Task: estimate the r²SCAN+D3(BJ)-ATM result for BaSnSb2O8 (P-3m1) (remark: without LO-TO splitting).
Answer: highest zone-center phonon frequency 927 cm⁻¹

Q: What does PBEsol give for B2 IrAl (-2.25% uniaxial strain along [001]) (remark: without LO-TO splitting)?
A: The highest zone-center phonon frequency is 301 cm⁻¹.

Task: estimate the PBEsol result for InGa3As3N (Pm) (+2.4% uniaxial strain along [001]) (remark: without LO-TO splitting).
Answer: highest zone-center phonon frequency 546 cm⁻¹

Q: What does SevenNet-l3i5 (machine-learned potential) give for PdTl2Br6 (Fm-3m) (remark: without LO-TO splitting)?
A: The highest zone-center phonon frequency is 226 cm⁻¹.

Task: estimate the rev-vdW-DF2 result for CsKPdSi2 (P-6m2) (remark: without LO-TO splitting).
Answer: highest zone-center phonon frequency 634 cm⁻¹

Task: estimate the rigid-ion Morse (force field) result for Ba2GeO4 (barium orthogermanate) (I4/mmm) (+2% uniaxial strain along [001], other dimensions held) (remark: without LO-TO splitting).
Answer: highest zone-center phonon frequency 667 cm⁻¹

Task: estimate the PBEsol result for inverse spinel magnesium indium oxide (Imma) (remark: without LO-TO splitting).
Answer: highest zone-center phonon frequency 642 cm⁻¹

Task: estimate the PBEsol result for NbCo3S4 (P-43m) (remark: not the ground state; doubtful: the run may have ended in a false, metastable or unconverged electronic or spin state; without LO-TO splitting).
Answer: highest zone-center phonon frequency 426 cm⁻¹